Computed values

GGA-PBEsol predicts that a CoPdNiSi6(100) slab (space group Imm2, no. 44) (d_slab = 3.8 Å) (remark: doubtful) has a density of states within about 0.2 eV of the Fermi level of 0.335 states/eV per atom.
LDA predicts that a Zr2N(100) slab (space group P4_2/mnm, no. 136) (d_slab = 10.7 Å) has a density of states within about 0.2 eV of the Fermi level of 0.907 states/eV per atom.
GGA-PBEsol predicts that the (11-20) surface of CoCu (space group P-6m2) (3.7 Å film) has a density of states within about 0.2 eV of the Fermi level of 1.088 states/eV per atom, a spin polarisation near the Fermi level of -64.13 % and a largest spin moment on one atom of 1.898 μB.
GGA-PBEsol gives the (110) surface of ZrTiGe2Si2 (space group F222) (8.8 Å film) a density of states within about 0.2 eV of the Fermi level of 0.614 states/eV per atom.
GGA-PBE gives an ordered PtGe0.5Si0.5(010) slab (space group P2_1/m, no. 11) (d_slab = 5.5 Å) a density of states within about 0.2 eV of the Fermi level of 0.492 states/eV per atom.
r²SCAN predicts that a TiIrSi2(001) slab (space group P2_1/m, no. 11) (d_slab = 12.0 Å) has a density of states within about 0.2 eV of the Fermi level of 0.505 states/eV per atom.
PBE+D3(BJ) predicts that an AuCu2(11-20) slab (space group P-3m1, no. 164) (d_slab = 5.4 Å) has a density of states within about 0.2 eV of the Fermi level of 0.365 states/eV per atom.
r2SCAN+SOC gives IrPtGeSi (space group Pmc2_1, no. 26) a density of states within about 0.2 eV of the Fermi level of 0.138 states/eV per atom.